Computed values

Task: estimate the r²SCAN result for PtFe₃H [Pm3̄m, cubic].
Answer: ΔE_f -0.10 eV atom⁻¹

Task: estimate the r²SCAN+rVV10 result for Ir₂Ti₂Ca₃O₁₂ [P1, triclinic].
Answer: ΔE_f -2.48 eV atom⁻¹

Q: What does HSE give for LiYSe2 [P3m1]?
A: The calculated energy band gap is 2.98 eV.

Q: What does r²SCAN give for ScCoSi [Pnma]?
A: The ΔE_f is -0.78 eV atom⁻¹.

Task: estimate the r²SCAN result for Sr2Ge2F [C2/m].
Answer: magnetic moment per atom 0.00 μB/atom

Task: estimate the r²SCAN+rVV10 result for Th₄BiPbN₄ [Cmmm, orthorhombic].
Answer: ΔE_f -1.67 eV atom⁻¹

Q: What does r²SCAN give for AlVO4 [P-1] (no spin)?
A: The bulk modulus B is 172 GPa.

Q: What does HSE give for MgSi₂O₁₁S₂ [C2, monoclinic]?
A: The calculated direct band gap is 6.83 eV, the ρ is 2.29 g cm⁻³ and the signed distance to the hull of all other phases (positive above) is 11 meV per atom.